PET-OMat-S+D3(BJ) (machine-learned potential) predicts that a free-standing 2D crystal of SnPtS4 in P2/m, monoclinic (thickness of 3 layers) has a cleavage energy of 0.45 J/m².
PBE+D3(BJ) gives a free-standing 2D crystal of WMo3S8 in Pm, monoclinic (1L) a cleavage energy of 0.53 J/m².
MACE-MPA-0+D3(BJ) (machine-learned potential) gives a free-standing 2D crystal of InGa5Te5Se in Cm, monoclinic (1L) a cleavage energy of 0.33 J/m².
rVV10 predicts that a free-standing 2D crystal of CdCl2-type cobalt dichloride in R-3m, rhombohedral (thickness of 3 layers) has a cleavage energy of 0.29 J/m².
PBE+D3(BJ) gives a sheet of Bi2Te2Se in R3m (2 layers) a cleavage energy of 0.48 J/m².
SevenNet-0+D3(BJ) (machine-learned potential) gives a sheet of Sn7ZnO8 in Cm (1 layer) (remark: doubtful: it relaxed to a cell whose proportions differ from the given one's by over 8%) a cleavage energy of 0.41 J/m².
PET-OMat-S+D3(BJ) (machine-learned potential) predicts that a free-standing 2D crystal of gallium(II) sulfide (GaS) in R-3m, rhombohedral (1L) has a cleavage energy of 0.29 J/m².
PBE+D3(BJ) gives a free-standing 2D crystal of WMoSe4 in Pmma, orthorhombic (1L) a cleavage energy of 0.57 J/m².